Computed values

compound & symmetry & case & functional & electronic DOS in a window of about ±0.4 eV centered on the Fermi energy [states/eV per atom] \\
\hline
ordered Hf0.5Zr0.5SeTe & P2/m & sulfur-for-tellurium substitution (STe), 1 in 8 & LDA & 0.209 \\